PBE gives a neutral Al vacancy defect in Ga₂AlP₃ (#156) (supercell of 24 atoms) (remark: doubtful: the moment doesn't fit the electron count, so bands are partly filled on this k-mesh) a total spin moment per cell of 0.886 μB and a maximum spin magnetic moment on a single atom of 0.188 μB.